{"compound": "CaRhBi2", "space_group": "P4/nmm", "system": "Pb substituting for Bi (8-fold site), 1 in 16", "method": "HISS", "N(E) within ~0.4 eV of EF [states/eV per atom]": 0.431}
{"compound": "Ta5Nb2C7", "space_group": "R-3m", "method": "HSEsol", "N(E) within ~0.4 eV of EF [states/eV per atom]": 0.272}
{"compound": "Ca5Hg3", "space_group": "Fmmm", "method": "r2SCAN+SOC", "N(E) within ~0.4 eV of EF [states/eV per atom]": 0.777}
{"compound": "Fe2CoPd3Ni2", "space_group": "R3m", "system": "Li substituting for Ni (next to 3 Fe, 6 Ni and 3 Pd), 12.5% Li", "method": "r2SCAN", "N(E) within ~0.4 eV of EF [states/eV per atom]": 0.865, "spin polarization near EF [%]": -61.85, "total magnetic moment per cell [Bohr magnetons]": 39.57, "maximum local spin moment [Bohr magnetons]": 3.050}
{"compound": "CoPd", "space_group": "P3m1", "method": "WC", "N(E) within ~0.4 eV of EF [states/eV per atom]": 1.053, "spin polarization near EF [%]": -50.10, "maximum local spin moment [Bohr magnetons]": 1.866, "experiment": "CoPd (phase not stated): ordered moment 2 μB (for Co, neutron diffraction)"}
{"compound": "HfZr6In", "space_group": "P-6m2", "method": "PBEsol", "N(E) within ~0.4 eV of EF [states/eV per atom]": 0.994}
{"compound": "TaNb2Ag6", "space_group": "R-3m", "method": "vdW-DF-C09", "N(E) within ~0.4 eV of EF [states/eV per atom]": 0.417}
{"compound": "La5Ti2O12", "space_group": "C2/m", "method": "HISS", "N(E) within ~0.4 eV of EF [states/eV per atom]": 0.550}
{"compound": "Ir8In", "space_group": "I4/mmm", "method": "r2SCAN", "N(E) within ~0.4 eV of EF [states/eV per atom]": 1.092}
{"compound": "LiPtPd2", "space_group": "Cmmm", "method": "r2SCAN-L", "N(E) within ~0.4 eV of EF [states/eV per atom]": 0.774}
{"compound": "Ti5In2N3", "space_group": "R-3m", "system": "Zn substituting for In, 1 in 8", "method": "PBEsol", "N(E) within ~0.4 eV of EF [states/eV per atom]": 0.506}
{"compound": "Pt3Pd5", "space_group": "R-3m", "system": "neutral Pd vacancy (site 1 of 3), 32-atom cell", "method": "PBEsol", "N(E) within ~0.4 eV of EF [states/eV per atom]": 1.574}
{"compound": "Ba2Cu4SnGe3", "space_group": "C222", "method": "r2SCAN", "N(E) within ~0.4 eV of EF [states/eV per atom]": 0.477}
{"compound": "Co5NiCu2", "space_group": "Pmm2", "system": "Ru substituting for Co (next to 8 Co and 4 Cu), 1 in 20", "method": "HSE06", "N(E) within ~0.4 eV of EF [states/eV per atom]": 0.276, "spin polarization near EF [%]": -17.88, "maximum local spin moment [Bohr magnetons]": 2.135}
{"compound": "Sr3Cu4As4", "space_group": "P-3m1", "system": "La substituting for Sr (site 2 of 2), 1 in 9", "method": "HISS", "N(E) within ~0.4 eV of EF [states/eV per atom]": 0.285}
{"compound": "CdPt2Ga", "space_group": "Fmmm", "method": "r2SCAN", "N(E) within ~0.4 eV of EF [states/eV per atom]": 0.279}
{"compound": "Zr3NiO", "space_group": "Cmcm", "system": "Si incorporated on the Ni sublattice, sublattice concentration 1/6", "method": "PBEsol", "N(E) within ~0.4 eV of EF [states/eV per atom]": 0.715}
{"compound": "Zr8C3N5", "space_group": "Cm", "system": "neutral C-site vacancy (site 3 of 3), calculated in a cell of 48 atoms", "method": "r2SCAN", "N(E) within ~0.4 eV of EF [states/eV per atom]": 0.262}
{"compound": "LiFePb2O6", "space_group": "R3", "method": "TPSS", "N(E) within ~0.4 eV of EF [states/eV per atom]": 0.286, "spin polarization near EF [%]": -70.48, "maximum local spin moment [Bohr magnetons]": 1.291}
{"compound": "La3TiBi5", "space_group": "P63/mcm", "method": "r2SCAN", "remark": "doubtful", "N(E) within ~0.4 eV of EF [states/eV per atom]": 0.343}
{"compound": "Ba3FeSn2O9", "space_group": "P-3m1", "system": "neutral Ba-site vacancy (site 1 of 2), calculated in a cell of 30 atoms", "method": "r2SCAN", "N(E) within ~0.4 eV of EF [states/eV per atom]": 0.278, "spin polarization near EF [%]": -9.55, "total magnetic moment per cell [Bohr magnetons]": 6.69, "maximum local spin moment [Bohr magnetons]": 2.764}
{"compound": "D03 Fe3Ga", "system": "Hg incorporated on the Ga sublattice, 12.5% Hg substitution", "method": "v2-sregTM", "remark": "doubtful: the average over energy may be far from the value at the Fermi level itself, and can even change the other way", "N(E) within ~0.4 eV of EF [states/eV per atom]": 0.900, "spin polarization near EF [%]": -41.68}
{"compound": "NiTe5", "space_group": "P2/m", "method": "N12", "N(E) within ~0.4 eV of EF [states/eV per atom]": 0.495}
{"compound": "TiPd2Zn", "space_group": "I4/mmm", "system": "Zr incorporated on the Ti sublattice, sublattice concentration 1/8", "method": "r2SCAN", "remark": "doubtful: the average over energy may be far from the value at the Fermi level itself, and can even change the other way", "N(E) within ~0.4 eV of EF [states/eV per atom]": 0.705}